Computed values

crystal	space group	system	method	remark	result
dimagnesium plumbide (Mg2Pb)	Fm-3m, No. 225	-	DFT (PBEsol)	doubtful	electronic density of states near the Fermi level (within about 0.2 eV) 0.098 states/eV per atom
hcp scandium	-	under an applied pressure of 1.5 GPa	PW91	-	electronic density of states near the Fermi level (within about 0.2 eV) 1.872 states/eV per atom; average Fermi velocity 2.516 10⁵ m/s
L12 Pt3Sn	Pm-3m	-	DFT (PBEsol)	-	electronic density of states near the Fermi level (within about 0.2 eV) 0.301 states/eV per atom; average Fermi velocity 2.981 10⁵ m/s
Ta3Ge4Si2	C2, No. 5	+0.75% [010]/[001] shear strain	DFT (PBEsol)	-	electronic density of states near the Fermi level (within about 0.2 eV) 0.393 states/eV per atom; energy difference ΔE with respect to the unstrained lattice 0.331 meV per atom; shearing stress 0.907 GPa
B20 rhodium monogermanide	P2_13, No. 198	-	DFT (PBE)	doubtful	electronic density of states near the Fermi level (within about 0.2 eV) 0.210 states/eV per atom
MoRu3	P6_3/mmc, No. 194	under biaxial strain of -1.5% in the (0001) plane	DFT (r2SCAN)	-	electronic density of states near the Fermi level (within about 0.2 eV) 0.882 states/eV per atom; mean in-plane stress σ∥ (positive = tensile) -10.71 GPa
NbW2Mo3	Cmm2	-	DFT (r2SCAN)	-	electronic density of states near the Fermi level (within about 0.2 eV) 0.456 states/eV per atom
CrTaS4	P-6m2, No. 187	under an applied pressure of 2 GPa	DFT-LDA	-	electronic density of states near the Fermi level (within about 0.2 eV) 0.437 states/eV per atom
vanadia (V2O5)	I4/mmm, No. 139	under an applied pressure of 5 GPa	optB88-vdW	-	electronic density of states near the Fermi level (within about 0.2 eV) 0.297 states/eV per atom
AsTe	Fm-3m, No. 225	under biaxial strain of -1% in the (111) plane	DFT (r2SCAN)	doubtful	electronic density of states near the Fermi level (within about 0.2 eV) 0.492 states/eV per atom; average Fermi velocity 15.33 10⁵ m/s
Co2NiCu	Imm2, No. 44	+2.4% [100]/[010] shear strain	DFT (r2SCAN)	-	electronic density of states near the Fermi level (within about 0.2 eV) 0.838 states/eV per atom; average Fermi velocity 3.269 10⁵ m/s; spin polarization ratio near the Fermi energy -67.56 %; largest local magnetic moment (spin contribution) 1.894 Bohr magnetons
NbVC	P3m1	-	DFT (PBE)	-	electronic density of states near the Fermi level (within about 0.2 eV) 0.561 states/eV per atom; average Fermi velocity 2.238 10⁵ m/s
Zr4PtZn	C2/m, No. 12	+3% axial strain in the [100] direction	DFT (PBEsol)	-	electronic density of states near the Fermi level (within about 0.2 eV) 0.710 states/eV per atom; energy difference ΔE with respect to the unstrained lattice 3.340 meV per atom; tension-positive uniaxial stress 1.853 GPa
Ti2WMoC4	C2/m	+1% biaxial strain in the (001) plane	DFT (PBE)	-	electronic density of states near the Fermi level (within about 0.2 eV) 0.339 states/eV per atom; energy difference ΔE with respect to the unstrained lattice 4.068 meV per atom; mean in-plane stress σ∥ (positive = tensile) 6.388 GPa
TaMoPt2	Pmm2, No. 25	lattice fixed to that of WMoPt2	DFT (r2SCAN)	-	electronic density of states near the Fermi level (within about 0.2 eV) 0.415 states/eV per atom; average Fermi velocity 5.824 10⁵ m/s
VHfSSe3	Pm, No. 6	-	DFT-LDA	-	electronic density of states near the Fermi level (within about 0.2 eV) 0.523 states/eV per atom; spin polarization ratio near the Fermi energy 62.05 %; largest local magnetic moment (spin contribution) 0.970 Bohr magnetons
molybdenum mononitride (MoN)	P6_3/mmc, No. 194	under biaxial strain of +1% in the (0001) plane	DFT-LDA	-	electronic density of states near the Fermi level (within about 0.2 eV) 0.381 states/eV per atom; energy difference ΔE with respect to the unstrained lattice 4.479 meV per atom; mean in-plane stress σ∥ (positive = tensile) 7.386 GPa
Ru2FeNi	C2/m, No. 12	under biaxial strain of -1.2% in the (001) plane	DFT (PBE)	-	electronic density of states near the Fermi level (within about 0.2 eV) 1.123 states/eV per atom; average Fermi velocity 3.567 10⁵ m/s; spin polarization ratio near the Fermi energy -0.35 %; largest local magnetic moment (spin contribution) 2.035 Bohr magnetons
Pt2NiGe2	Amm2	+1% uniaxial strain along [100], other dimensions held	DFT (r2SCAN)	-	electronic density of states near the Fermi level (within about 0.2 eV) 0.417 states/eV per atom
δ-titanium(III) nitride	-	+1% axial strain along [110] at fixed cross-section	DFT (PBEsol)	-	electronic density of states near the Fermi level (within about 0.2 eV) 0.409 states/eV per atom; average Fermi velocity 7.219 10⁵ m/s; energy difference ΔE with respect to the unstrained lattice 1.480 meV per atom; tension-positive uniaxial stress 5.410 GPa
B2 ruthenium monosilicide	-	under biaxial strain of +2% in the (001) plane	optB88-vdW	-	electronic density of states near the Fermi level (within about 0.2 eV) 0.156 states/eV per atom; average Fermi velocity 8.194 10⁵ m/s; energy difference ΔE with respect to the unstrained lattice 16.49 meV per atom; mean in-plane stress σ∥ (positive = tensile) 9.838 GPa
Mg7Ti	Fm-3m, No. 225	-	DFT (PBEsol)	-	electronic density of states near the Fermi level (within about 0.2 eV) 0.603 states/eV per atom; spin polarization ratio near the Fermi energy -41.73 %; largest local magnetic moment (spin contribution) 0.909 Bohr magnetons
BaAl4Si3	P4/mmm, No. 123	lattice fixed to that of BaMg4Si3	DFT (PBE)	-	electronic density of states near the Fermi level (within about 0.2 eV) 0.356 states/eV per atom
Na2ZnGe	Cmcm, No. 63	-	DFT (PBE)	doubtful	electronic density of states near the Fermi level (within about 0.2 eV) 0.082 states/eV per atom
tetragonal WSi2	I4/mmm	+1% biaxial strain in the (001) plane	revTPSS	-	electronic density of states near the Fermi level (within about 0.2 eV) 0.084 states/eV per atom
HfNb2CN2	P3m1, No. 156	-	DFT-LDA	-	electronic density of states near the Fermi level (within about 0.2 eV) 0.404 states/eV per atom
Rb2CdHfS4	P-6m2, No. 187	-	SCAN	doubtful: the average over energy may be far from the value at the Fermi level itself, and can even change the other way	electronic density of states near the Fermi level (within about 0.2 eV) 0.430 states/eV per atom
PtNi2	Immm, No. 71	-2% axial strain in the [100] direction	DFT (PBEsol)	-	electronic density of states near the Fermi level (within about 0.2 eV) 1.502 states/eV per atom; average Fermi velocity 2.732 10⁵ m/s; spin polarization ratio near the Fermi energy -68.15 %; largest local magnetic moment (spin contribution) 0.707 Bohr magnetons; energy difference ΔE with respect to the unstrained lattice 5.092 meV per atom; tension-positive uniaxial stress -6.867 GPa
ZrNiAl	P-62m, No. 189	(11-20) in-plane biaxial strain of +2%, no out-of-plane cell relaxation	DFT (PBEsol)	-	electronic density of states near the Fermi level (within about 0.2 eV) 0.565 states/eV per atom
WReTe4	P-6m2, No. 187	-	DFT (r2SCAN)	-	electronic density of states near the Fermi level (within about 0.2 eV) 0.540 states/eV per atom
A7 elemental antimony	-	under biaxial strain of -1.5% in the (0001) plane	SCAN	doubtful	electronic density of states near the Fermi level (within about 0.2 eV) 0.107 states/eV per atom
MnFeNi	P3m1, No. 156	-	PW91	-	electronic density of states near the Fermi level (within about 0.2 eV) 1.260 states/eV per atom; average Fermi velocity 2.826 10⁵ m/s